Computed values

At the PBEsol level, a slab cut parallel to the (100) plane of Na$_{3}$CrO$_{4}$ (~10 Å thick, indexed on the ordered crystal's axes, outermost O replaced by Se) shows a work function of 4.63 eV.
At the r2SCAN level, the tetragonal Ti$_{2}$Pd$_{2}$InBi (110) surface (I$\bar{4}$2d) (6.6 Å thick layer) shows a work function of 4.11 eV.
According to PBEsol, the orthorhombic FeCoNi$_{4}$ (110) surface (Pmm2) (6.0 Å thick layer) has a work function of 5.13 eV.
According to PBEsol, a slab cut parallel to the (100) plane of HfNbPd (~8 Å thick, indexed on the ordered crystal's axes, outermost Pd replaced by Pt) has a work function of 3.84 eV.
At the PBEsol level, the monoclinic PdNi$_{3}$ (010) surface (C2/m) (5.2 Å thick layer) shows a work function of 4.66 eV.
At the PBEsol level, a slab cut parallel to the (110) plane of CaYS$_{2}$ (t$_{film}$ ≈ 11 Å, surface ∥ parent {100}_cubic) (remark: doubtful) shows a work function of 2.23 eV.
According to PBEsol, a slab cut parallel to the (110) plane of Ca$_{4}$ZrPd$_{5}$ (film thickness ~10 Å, {110}-oriented with respect to the parent cubic axes, Cd in place of the outermost Ca) has a work function of 4.28 eV.
At the LDA level, the tetragonal Y$_{2}$SbTe (110) surface (P4/mmm) (9.2 Å thick layer) (remark: doubtful) shows a work function of 3.35 eV.
At the r²SCAN+SOC level, the (100) surface of BaZrIr (P4/nmm) (9.3 Å film) shows a work function of 2.64 eV.
According to HSE06, a slab cut parallel to the (110) plane of Zr$_{8}$Sn (t$_{film}$ ≈ 14 Å, surface ∥ parent {100}_cubic) has a work function of 3.91 eV.
At the PBEsol level, the tetragonal MnPt$_{4}$Ni$_{5}$ (101) surface (P4/m) (9.2 Å thick layer) shows a work function of 4.96 eV.
According to r2SCAN, the monoclinic Ti$_{2}$Ru$_{5}$Al$_{3}$ (110) surface (P2/m) (11.1 Å thick layer) has a work function of 3.76 eV.
According to HSE12s, the tetragonal Ta$_{5}$W$_{4}$Al (110) surface (P4/mmm) (4.6 Å thick layer) has a work function of 4.84 eV.
At the HSE06 level, a slab cut parallel to the (10$\bar{1}$0) plane of SrPtZn (~12 Å thick, indexed on the ordered crystal's axes, outermost Sr replaced by La) shows a work function of 2.50 eV.
At the PBEsol level, the (10-10) surface of HfNi3Ge2 (P63/mmc) (7.0 Å film) shows a work function of 4.70 eV.
At the HSE12s level, the rhombohedral Ta$_{2}$Mo$_{5}$ (10$\bar{1}$1) surface (R$\bar{3}$m) (11.4 Å thick layer) shows a work function of 3.86 eV.
According to OFR2, a slab cut parallel to the (110) plane of Au$_{3}$In$_{3}$Sn$_{2}$ (t$_{film}$ ≈ 10 Å, surface ∥ parent {110}_tet) has a work function of 4.30 eV.
According to PBEsol, the orthorhombic In$_{2}$TeMoO$_{8}$ (100) surface (Cmmm) (10.1 Å thick layer) has a work function of 6.57 eV.
At the PBEsol level, the monoclinic Ca$_{2}$Pd$_{6}$Sb (001) surface (C2/m) (12.1 Å thick layer) shows a work function of 4.67 eV.
According to rev-vdW-DF2, the hexagonal cobaltous sulfide (10$\bar{1}$0) surface (11.4 Å thick layer) has a work function of 5.25 eV. Experiment gives CoS (P63/mmc) a work function of 4.21 eV (powder, UPS).
At the r2SCAN level, a (110) film of Zr5NO2 (about 10 Å thick (on the ordered crystal's own axes), with C for the outermost O) shows a work function of 3.22 eV.
At the r2SCAN level, the (010) surface of MgPt2Si2 (C2/m) (13.7 Å film) shows a work function of 4.37 eV.
According to r²SCAN+D3(BJ), a freestanding sheet of monoclinic NbTi$_{2}$SnS$_{8}$ (C2) (1L) has a work function of 5.71 eV.
According to GAM, the hexagonal MnPt$_{3}$ (0001) surface (P6$_{3}$/mmc) (4.5 Å thick layer) has a work function of 4.92 eV.
At the LDA level, the tetragonal Sc$_{5}$ZrIn$_{4}$ (110) surface (P4/mmm) (7.0 Å thick layer) shows a work function of 3.58 eV.
According to PBEsol, the (001) surface of Zr8Au (I4/mmm) (4.2 Å film) has a work function of 3.75 eV.
According to r2SCAN, the hexagonal CaLaNi$_{4}$Ge$_{2}$ (11$\bar{2}$0) surface (P$\bar{6}$m2) (10.2 Å thick layer) has a work function of 3.59 eV.
At the r2SCAN level, a (001) film of SrNi2Ga2 (about 9 Å thick (on the ordered crystal's own axes)) shows a work function of 3.56 eV.
According to HSE06, the orthorhombic Ti$_{3}$Mo$_{2}$Pt (010) surface (Cmmm) (6.6 Å thick layer) has a work function of 4.35 eV.
At the r2SCAN level, the orthorhombic Ir$_{3}$B$_{2}$ (010) surface (Fdd2) (12.0 Å thick layer) shows a work function of 5.17 eV.
At the PBEsol level, the orthorhombic Mg$_{3}$Au$_{2}$In (110) surface (Pmc2$_{1}$) (4.0 Å thick layer) shows a work function of 3.83 eV.
According to WC, the hexagonal CaAg$_{2}$In (10$\bar{1}$0) surface (P6$_{3}$/mmc) (12.3 Å thick layer) has a work function of 2.90 eV.